Calculated properties

Sn3Si4C3Ge4 (R3m)
functional: r2SCAN+rVV10
formation energy from the elements: 0.41 eV per atom

In2O (Pn-3m), on the lattice of Hg2O
functional: GGA-PBEsol
density of states within about 0.2 eV of the Fermi energy: 0.567 states/eV per atom